Calculated properties

compound	space group	system	functional	γ_surf [J m-2]
AgBi3O6	P2/m	(100) surface, ending in half a plane of O over Bi	r2SCAN	0.5
(100)-oriented FePdTeO6 surface	P42nm	top layer O, then 2 O	r2SCAN	1.1
(001)-oriented arsenopyrite-type rhodium diantimonide surface	-	top layer Sb, then Sb and Rh	r2SCAN	0.9
(0001)-oriented BaPt3 surface	R-3m	top layer a half-occupied layer of Ba, then Pt	r2SCAN	0.9
Nb(S2)(P2S6)	Cmce	(111) surface, ending in S over 2 S	r2SCAN+rVV10	0.2
(10-11)-oriented ytterbium diboride surface	P6/mmm	top layer B, then Yb	r2SCAN	1.7
(0001)-oriented rhombohedral antimony surface	-	top layer Sb, then Sb	r2SCAN+rVV10	0.3
Pt2AuZn4	Cmmm	(110) surface, ending in half a plane of Zn over Zn and Pt	r2SCAN	1.3
(110)-oriented Cu3Al surface	P4/mmm	top layer a half-occupied layer of Cu, then CuAl	r2SCAN	1.7
KBe2B3O7	C2/c	(001) surface, ending in O over Be	r2SCAN	0.3
(131)-oriented Ba5SrO6 surface	C2/m	top layer Ba5SrO6, then Ba5SrO6	r2SCAN	0.4
Ru6AlSi5	Immm	(100) surface, ending in Ru6AlSi5 over Ru6AlSi5	r2SCAN	2.0